compound & system & theory & remark & result \\
\hline
aqueous cleavage of the Ge-O bond of Ge(GeH3)3-OH (a cluster model of germanium) by HF with H3O⁺ & 3 further explicit waters, etchant at 1 mol/L, its parts already together, associative path & ωB97M-V/SMD//B3LYP-D4 & this method missed its lab check & Gibbs energy barrier at 25 °C (largest rise from the reactants or any minimum reached first) 10.1 kJ/mol; log10 of the Eyring rate per bond in s⁻¹ (25 °C, 1 mol/L of preassociated etchant) 11.0 \\
the aqueous cleavage of the Si-Si bond of Si(OH)3-SiH3 (a cluster model of silicon) by HO2⁻ (keeping its O-O bond) & 3 further explicit waters, etchant at 1 mol/L, associative path & ωB97M-V/C-PCM//B3LYP-D4 & this method missed its lab check & Gibbs energy barrier at 25 °C (largest rise from the reactants or any minimum reached first) 35.9 kJ/mol; log10 of the Eyring rate per bond in s⁻¹ (25 °C, 1 mol/L of etchant) 6.5 \\
aqueous GeH(GeH$_3$)$_2$-SiH$_3$ + HF$_2$⁻ reaction (Ge–Si cleavage, SiGe cluster model) & 3 further explicit waters, etchant at 1 mol/L, direct path with no adduct & LC-ωPBE-D3(BJ)/SMD//B3LYP-D4 & this method missed its lab check; ωB97M-V's barriers for Ge and SiGe are far above those from measured etch rates & Gibbs energy barrier at 25 °C (largest rise from the reactants or any minimum reached first) 194.8 kJ/mol; log10 of the Eyring rate per bond in s⁻¹ (25 °C, 1 mol/L of etchant) -21.3 \\
aqueous reaction in which the HO$_2$⁻ anion oxidizes the germanium–silicon bond of the SiGe model cluster GeH(GeH$_3$)$_2$-SiH$_3$ & 3 further explicit waters, etchant at 1 mol/L, an alternative to the lowest path found, multistep oxidation & ωB97M-V/C-PCM//B3LYP-D4 & this method missed its lab check; ωB97M-V's barriers for Ge and SiGe are far above those from measured etch rates & Gibbs energy barrier at 25 °C (largest rise from the reactants or any minimum reached first) 38.5 kJ/mol \\
aqueous Si–Si hydrolysis of the silicon model cluster SiH$_2$(OH)–SiH$_2$SiH$_3$ & 3 further explicit waters, in pure water, direct path with no adduct & ωB97M-V/C-PCM//B3LYP-D4 & this method missed its lab check & Gibbs energy barrier at 25 °C (largest rise from the reactants or any minimum reached first) 102.3 kJ/mol; log10 of the Eyring rate per bond in s⁻¹ (25 °C, in pure water) -5.1 \\
Ge-Ge bond cleavage in Ge(GeH$_3$)F$_2$-GeH$_3$ (a cluster model of germanium) by OH⁻ in aqueous solution & 3 further explicit waters, etchant at 1 mol/L, associative path & PBE0-D3(BJ)/SMD//B3LYP-D4 & this method missed its lab check; ωB97M-V's barriers for Ge and SiGe are far above those from measured etch rates & Gibbs energy barrier at 25 °C (largest rise from the reactants or any minimum reached first) 96.5 kJ/mol; log10 of the Eyring rate per bond in s⁻¹ (25 °C, 1 mol/L of etchant) -4.1 \\
the aqueous cleavage of the In-N bond of In(OH)F(H2O)-NHIn(OH)2(H2O) (a cluster model of InN) by F⁻ & 3 further explicit waters, etchant at 1 mol/L, a path on which the metal first binds the new group & LC-ωPBE-D3(BJ)/SMD//B3LYP-D4 & this method missed its lab check; the metal has fewer neighbors than in many solids, so may react far more easily than its film; the metal may hold too few waters; ωB97M-V's barriers on metals are below measured ones; forms with a further bridge, which can be much lower, were left out & Gibbs energy barrier at 25 °C (largest rise from the reactants or any minimum reached first) 66.7 kJ/mol; log10 of the Eyring rate per bond in s⁻¹ (25 °C, 1 mol/L of etchant) 1.1 \\
the aqueous cleavage of the Si-N bond of Si(NH2)(OH)2-NHSiH3 (a cluster model of silicon nitride) by water & 3 further explicit waters, in pure water, associative path & PBE0-D3(BJ)/SMD//B3LYP-D4 & this method missed its lab check; ωB97M-V's Si-N barriers are far below those from measured etch rates & Gibbs energy barrier at 25 °C (largest rise from the reactants or any minimum reached first) 44.7 kJ/mol; log10 of the Eyring rate per bond in s⁻¹ (25 °C, in pure water) 5.0 \\